First-principles data

HfO2 in Pca21, N on O's site next to Ta on Hf's site, charge +1, spin 1/2, on the O site with 3 Hf at a mean 2.10 Å, about C1 symmetry, nucleus: O with 3 Hf at 2.03 to 2.16 Å, 2.68 Å from the atom with the most spin by DD-PBE0 on HSE06 geometries (remark: the electron may be partly the host's own) -> isotropic ¹⁷O hyperfine constant A_iso -11.5 MHz, ¹⁷O dipolar hyperfine coupling T (A∥ = a_iso + 2T) -6.56 MHz, ¹⁷O NQCC 1.85 MHz, spin-up minus spin-down electron count in the atom's Voronoi cell 0.038 electrons
alpha-quartz SiO2 in P3221, Al on Si's site next to Sn on Si's site, net spin 1 μB at charge 0 and 0 μB at charge -1 by r2SCAN (remark: the pair isn't bound at some charges; this method missed its lab check) -> (0/-1) charge transition level above the VBM 0.91 eV, (0/-1) charge transition level below the CBM 5.70 eV